Simulation summary

Calculations on monoclinic ordered Zn$_{0.375}$Hg$_{0.625}$Se$_{0.5}$Te$_{0.5}$ [Cm] (P1 ordering, 58% unlike pairs) with HSEsol (remark: doubtful: it includes the strain energy of another functional's geometry) yield an energy relative to the Cm order with 58% unlike pairs of -0.058 meV/atom.